First-principles data

amorphous In-Zn oxide (In:Zn = 5:1), O atom (bonded to 3 In and 1 Zn; 2.66 Å from the defect) at an O vacancy (charge +2; the missing O was bonded to 3 In; nearest metals In at 2.2 Å, In at 2.4 Å, In at 2.7 Å, Zn at 2.9 Å and In at 3.4 Å) by DFT (r2SCAN) (remark: not checked against measurements; a learned potential made the glass; without the cell's charged background, about 0.2 eV higher per unit of positive charge; with the core hole its sign may differ) -> O 1s binding energy shift in the initial-state approximation, relative to the O mean in the pristine film 0.41 eV, change in the atom's initial-state O 1s binding energy on introducing the defect 0.37 eV
amorphous InGaZnO_x (In/Ga/Zn molar ratio 3/2/1), O atom (bonded to 2 In and 1 Ga; 3.67 Å from the defect) at an O vacancy (charge 0; the missing O was bonded to 2 In and 1 Ga; nearest metals In at 1.5 Å, In at 1.8 Å, Ga at 2.2 Å, In at 3.6 Å and Ga at 3.7 Å) by DFT (r2SCAN) (remark: not checked against measurements; a learned potential made the glass; the structure isn't a minimum in HSE06; with the core hole its sign may differ) -> O 1s binding energy shift in the initial-state approximation, relative to the O mean in the pristine film -0.70 eV, change in the atom's initial-state O 1s binding energy on introducing the defect 0.22 eV
amorphous In-Ga oxide (In:Ga = 2:1), O atom (bonded to 2 In and 1 Ga; 3.81 Å from the defect) at interstitial H (charge -1; as a hydroxyl; nearest metals Ga at 2.4 Å, In at 2.5 Å, In at 2.6 Å, In at 2.6 Å and In at 2.9 Å) by DFT (r2SCAN) (remark: not checked against measurements; a learned potential made the glass; it may ionize in a larger cell; metals trap two of the electrons, and in HSE06 such forms are almost never as stable as charge +1; without the cell's charged background, about 0.2 eV higher per unit of positive charge; with the core hole its sign may differ) -> O 1s binding energy shift in the initial-state approximation, relative to the O mean in the pristine film -0.17 eV, change in the atom's initial-state O 1s binding energy on introducing the defect 0.21 eV
indium zinc oxide (amorphous, 1 In per 2 Zn), O atom (bonded to 1 In and 2 Zn; to 2 In and 2 Zn without the defect; 1.74 Å from the defect) at interstitial H (charge -1; as a hydroxyl; nearest metals Zn at 2.3 Å, Zn at 2.4 Å, In at 2.8 Å, Zn at 3.0 Å and In at 3.0 Å) by DFT (r2SCAN) (remark: not checked against measurements; a learned potential made the glass; it may ionize in a larger cell; metals trap two of the electrons, and in HSE06 such forms are almost never as stable as charge +1; without the cell's charged background, about 0.2 eV higher per unit of positive charge; with the core hole its sign may differ) -> O 1s binding energy shift in the initial-state approximation, relative to the O mean in the pristine film -0.67 eV, change in the atom's initial-state O 1s binding energy on introducing the defect -0.57 eV
amorphous In-Ga-Zn oxide (In:Ga:Zn = 1:4:1), O atom (bonded to 2 In and 1 Ga; to 1 In and 2 Ga without the defect; 1.51 Å from the defect) at an O vacancy (charge +2; the missing O was bonded to 1 In and 2 Ga; nearest metals Ga at 2.1 Å, In at 2.1 Å, Ga at 2.6 Å, Ga at 3.0 Å and In at 3.5 Å) by DFT (r2SCAN) (remark: not checked against measurements; a learned potential made the glass; without the cell's charged background, about 0.2 eV higher per unit of positive charge; with the core hole its sign may differ) -> O 1s binding energy shift in the initial-state approximation, relative to the O mean in the pristine film -0.18 eV, change in the atom's initial-state O 1s binding energy on introducing the defect 0.04 eV
amorphous In-Ga oxide (In:Ga = 3:1), O atom (bonded to 2 In and 1 Ga; 2.28 Å from the defect) at an O vacancy (charge +2; the missing O was bonded to 3 In and 1 Ga; nearest metals In at 2.0 Å, In at 2.0 Å, Ga at 2.2 Å, In at 2.6 Å and Ga at 3.7 Å) by DFT (r2SCAN) (remark: not checked against measurements; a learned potential made the glass; without the cell's charged background, about 0.2 eV higher per unit of positive charge; with the core hole its sign may differ) -> O 1s binding energy shift in the initial-state approximation, relative to the O mean in the pristine film 0.25 eV, change in the atom's initial-state O 1s binding energy on introducing the defect 0.31 eV
gallium zinc oxide (amorphous, 2 Ga per 1 Zn), O atom (bonded to 3 Ga; 3.88 Å from the defect) at an O vacancy holding two H (charge +2; as one H on metal and a hydroxyl; the missing O was bonded to 2 Ga and 1 Zn; nearest metals Ga at 1.7 Å, Zn at 2.0 Å, Ga at 2.5 Å, Zn at 2.9 Å and Ga at 3.1 Å) by DFT (r2SCAN) (remark: not checked against measurements; a learned potential made the glass; includes a lasting rearrangement of the glass; without the cell's charged background, about 0.2 eV higher per unit of positive charge; with the core hole its sign may differ) -> O 1s binding energy shift in the initial-state approximation, relative to the O mean in the pristine film 0.02 eV, change in the atom's initial-state O 1s binding energy on introducing the defect 0.01 eV
amorphous InGaZnO_x (In/Ga/Zn molar ratio 10/1/1), O atom (bonded to 3 In and 1 Zn; 3.17 Å from the defect) at an O vacancy (charge +2; the missing O was bonded to 2 In and 1 Zn; nearest metals Zn at 2.2 Å, In at 2.3 Å, In at 2.9 Å, Ga at 3.0 Å and In at 3.6 Å) by DFT (r2SCAN) (remark: not checked against measurements; a learned potential made the glass; without the cell's charged background, about 0.2 eV higher per unit of positive charge; with the core hole its sign may differ) -> O 1s binding energy shift in the initial-state approximation, relative to the O mean in the pristine film 0.05 eV, change in the atom's initial-state O 1s binding energy on introducing the defect 0.10 eV
Ga2O3 with an amorphous structure, O atom (bonded to 3 Ga; 2.69 Å from the defect) at an O vacancy holding one H (charge +1; as H on metal; the missing O was bonded to 3 Ga; nearest metals Ga at 1.7 Å, Ga at 1.9 Å, Ga at 2.3 Å, Ga at 3.0 Å and Ga at 3.7 Å) by DFT (r2SCAN) (remark: not checked against measurements; a learned potential made the glass; without the cell's charged background, about 0.2 eV higher per unit of positive charge; with the core hole its sign may differ) -> O 1s binding energy shift in the initial-state approximation, relative to the O mean in the pristine film 0.60 eV, change in the atom's initial-state O 1s binding energy on introducing the defect 0.21 eV
amorphous In-Ga-Zn oxide (In:Ga:Zn = 2:3:1), O atom (bonded to 3 Ga; to 1 In and 3 Ga without the defect; 2.92 Å from the defect) at an O vacancy (charge +2; the missing O was bonded to 2 In and 1 Ga; nearest metals In at 2.1 Å, In at 2.4 Å, Ga at 2.8 Å, Ga at 3.1 Å and Zn at 3.3 Å) by DFT (r2SCAN) (remark: not checked against measurements; a learned potential made the glass; includes a lasting rearrangement of the glass; without the cell's charged background, about 0.2 eV higher per unit of positive charge; with the core hole its sign may differ) -> O 1s binding energy shift in the initial-state approximation, relative to the O mean in the pristine film 0.37 eV, change in the atom's initial-state O 1s binding energy on introducing the defect -0.14 eV
amorphous In-Ga oxide (In:Ga = 1:5), O atom (bonded to 1 In and 2 Ga; 2.77 Å from the defect) at interstitial H (charge -1; as H on metal; nearest metals Ga at 1.6 Å, Ga at 2.9 Å, In at 3.4 Å, In at 3.4 Å and Ga at 3.5 Å) by DFT (r2SCAN) (remark: not checked against measurements; a learned potential made the glass; usually not the lowest form at this charge; without the cell's charged background, about 0.2 eV higher per unit of positive charge; with the core hole its sign may differ) -> O 1s binding energy shift in the initial-state approximation, relative to the O mean in the pristine film -0.34 eV, change in the atom's initial-state O 1s binding energy on introducing the defect -0.02 eV
amorphous In-Ga-Zn oxide (In:Ga:Zn = 3:1:2), O atom (bonded to 1 In, 1 Ga and 1 Zn; 2.72 Å from the defect) at an O vacancy with one H 3.3 Å away (charge -1; as H on metal; the missing O was bonded to 3 In and 1 Zn; the metals nearest to the vacant site are In at 1.7 Å, In at 2.1 Å, In at 2.5 Å, In at 2.7 Å and Zn at 3.7 Å) by DFT (r2SCAN) (remark: not checked against measurements; a learned potential made the glass; it may ionize in a larger cell; metals trap two of the electrons, and in HSE06 such forms are almost never as stable as charge +1; without the cell's charged background, about 0.2 eV higher per unit of positive charge; with the core hole its sign may differ) -> O 1s binding energy shift in the initial-state approximation, relative to the O mean in the pristine film -0.31 eV, change in the atom's initial-state O 1s binding energy on introducing the defect 0.09 eV
amorphous In-Ga-Zn oxide (In:Ga:Zn = 1:2:1), O atom (bonded to 2 In and 2 Ga; 3.64 Å from the defect) at interstitial H (charge +1; as a hydroxyl; nearest metals Ga at 2.3 Å, In at 2.6 Å, Ga at 2.8 Å, Ga at 2.8 Å and Ga at 2.9 Å) by DFT (r2SCAN) (remark: not checked against measurements; a learned potential made the glass; without the cell's charged background, about 0.2 eV higher per unit of positive charge; with the core hole its sign may differ) -> O 1s binding energy shift in the initial-state approximation, relative to the O mean in the pristine film 0.23 eV, change in the atom's initial-state O 1s binding energy on introducing the defect 0.06 eV
amorphous Ga-Zn oxide (Ga:Zn = 1:1), O atom (bonded to 2 Ga and 1 Zn; 3.45 Å from the defect) at an O vacancy (charge 0; the missing O was bonded to 3 Ga; nearest metals Ga at 1.6 Å, Ga at 1.7 Å, Ga at 2.4 Å, Zn at 3.0 Å and Zn at 3.4 Å) by DFT (r2SCAN) (remark: not checked against measurements; a learned potential made the glass; with the core hole its sign may differ) -> O 1s binding energy shift in the initial-state approximation, relative to the O mean in the pristine film -0.03 eV, change in the atom's initial-state O 1s binding energy on introducing the defect 0.05 eV
gallium zinc oxide (amorphous, 5 Ga per 1 Zn), O atom (bonded to 2 Ga and 1 Zn; 2.56 Å from the defect) at an O vacancy holding one H (charge -1; as H on metal; the missing O was bonded to 3 Ga; nearest metals Ga at 1.9 Å, Ga at 2.0 Å, Ga at 2.5 Å, Ga at 2.9 Å and Zn at 3.0 Å) by DFT (r2SCAN) (remark: not checked against measurements; a learned potential made the glass; metals trap two of the electrons; includes a lasting rearrangement of the glass; without the cell's charged background, about 0.2 eV higher per unit of positive charge; with the core hole its sign may differ) -> O 1s binding energy shift in the initial-state approximation, relative to the O mean in the pristine film -0.42 eV, change in the atom's initial-state O 1s binding energy on introducing the defect -0.14 eV